DFT results

Q: What does G0W0 from r²SCAN (with r²SCAN's spin-orbit coupling added) give for Ba2Nb2TeO10 (Pbca)?
A: The smallest direct bandgap in single-shot GW (G₀W₀) with spin–orbit effects is 5.62 eV and the smallest vertical gap minus band gap by single-shot GW including spin-orbit effects is 0.02 eV.